Computed values

HSE06-D3(BJ)//r2SCAN+rVV10 gives the reaction SiCl4(g) → SiCl3* + Cl* (dissociative adsorption; SiCl3 goes to the C atom and Cl to the Si atom) at two bonded surface atoms (bare Si and bare C) on otherwise hydrogen-covered 4H-SiC(112̄0) (1.07 nm² simulation cell) (remark: r2SCAN+rVV10 missed its lab check on barriers) an activation energy from the adsorbed state of 0.38 eV, an apparent barrier referenced to separated reactants of -0.26 eV, a reverse reaction barrier of 1.69 eV and an overall barrier height, largest energy difference between any state and a later, higher one of 0.38 eV.
r2SCAN gives Ni₂Zn₃Si in Fd3̄m, cubic (r2SCAN-optimized geometry) a Sharvin conductance per unit area through the (001) plane of 0.577 ×10¹⁵ S/m², a Sharvin conductance per unit area through the (110) plane of 0.584 ×10¹⁵ S/m² and a Sharvin conductance per unit area through the (111) plane of 0.578 ×10¹⁵ S/m².
harmonic transition-state theory on r2SCAN+rVV10//rev-vdW-DF2 gives the SiF₂(CH₃)₂* fragmentation step giving SiF₂CH₃* + CH₃* on an Ru(0001) slab (remark: the same calculation in rev-vdW-DF2 missed its lab check on barriers) a log₁₀ of the forward rate constant kf (s⁻¹) at 200 °C of 5.0, a log₁₀ of the forward rate constant kf (s⁻¹) at 300 °C of 6.0, a log₁₀ of the forward rate constant kf (s⁻¹) at 400 °C of 6.7, a log10 of the reverse rate coefficient in s⁻¹ per surface site at 300 °C, for unit coverages of the reacting species of -2.3 and a log10 of the reactive sticking coefficient at 300 °C of -5.1.
RPBE gives an isolated Pt adatom on Pt(110) (remark: the same calculation in r2SCAN+rVV10 missed its lab check on metal adatoms) an adsorption energy relative to the free atom (negative = bound) of -4.705 eV.
transition-state theory on r2SCAN+rVV10 predicts that the reaction Mo(CO)6 → Mo(CO)5* + CO at a full inhibitor layer of CF3COOH (bound by CF3COOH + OH* → C2O2F3* + H2O; 3.4 per nm²) on amorphous SiO₂ with 4.1×10¹⁴ OH/cm² (1.45 nm² periodic slab, gas held at 10 Pa) (remark: not checked against measurements; an unconfirmed saddle; one patch of a glass that a learned potential made; the slab has a lower form; with estimated vibrations) has a base-10 logarithm of the Arrhenius A factor for reaction from the adsorbed precursor state in s⁻¹ at 250 °C of 12.1 and a log10[k(250 °C)/s⁻¹] for the adsorbed precursor state reacting of -4.0.
r2SCAN on HSE06 geometries predicts that a Ti_Zr center in baddeleyite (ZrO₂) (charge -2, spin 1, about C1 symmetry, nucleus: Zr with 7 O at 1.98 to 2.32 Å, 3.93 Å from the atom with the most spin) (remark: hardly checked against measurements for such a metal; the isotropic part is numerically unsure by about 3 MHz; the isotropic part lacks core polarization; in a test radical the isotropic part was over 25% off the all-electron value) has an isotropic hyperfine parameter a for zirconium-91 of 1.77 MHz.
PBE0-D3(BJ)//ωB97X-D3(BJ) predicts that gaseous tBuSH (name: tert-butanethiol) has an ionisation energy (vertical) of 8.88 eV and an adiabatic ionization energy (AIE) of 8.76 eV.
HSE06 on r2SCAN geometries gives an O atom (bonded to 1 In, 1 Ga and 2 Zn; 3.26 Å from the defect) at interstitial H (charge -1; as H on metal; nearest metals Zn at 1.5 Å, In at 2.0 Å, In at 3.3 Å, Zn at 3.6 Å and In at 3.7 Å) in In-Ga-Zn oxide (amorphous, 1:1:2 metal atomic ratio) (remark: such values missed their lab check; a learned potential made the glass; usually not the lowest form at this charge; includes a lasting rearrangement of the glass) a ¹⁷O quadrupole coupling C_Q (eQV_zz/h) of 2.48 MHz.